First-principles data

When a single Au adatom on Rh(111) under 3% of biaxial tension is calculated with DFT (PBEsol) (remark: not checked against measurements), the surface migration energy by the hopping mechanism, easiest direction is 0.147 eV. When a single Ir adatom on monolayer WSe2 under 3% of biaxial tension is calculated with HSE06//r2SCAN+rVV10 (remark: the same calculation in r2SCAN+rVV10 missed its lab check on barriers), the surface migration energy by the hopping mechanism, easiest direction is 1.118 eV. When an isolated Co adatom on Ru(0001) with 25% Bi in the top layer is calculated with DFT (PBEsol) (remark: not checked against measurements; the adatom is metastable, as it's lower once it enters or rearranges the surface; the clean slab's structure differs between functionals; the added element's arrangement is assumed), the surface migration energy by the hopping mechanism, easiest direction is 0.953 eV and the E_a for exchange with a surface atom is 0.755 eV. When Pt adatom on monolayer WS2, biaxial tensile strain ε = 1.5%, single-adatom limit is calculated with DFT (PBEsol) (remark: the same calculation in r2SCAN+rVV10 missed its lab check on barriers), the surface migration energy by the hopping mechanism, easiest direction is 0.800 eV.